First-principles data

According to r2SCAN+rVV10, rhombohedral Ge₂TeS in R3m has a calculated direct gap Eg^dir of 0.75 eV.

According to r2SCAN+rVV10, trigonal In₈As₂Se₉ in P3 has a V/N of 31.7 Å³ per atom.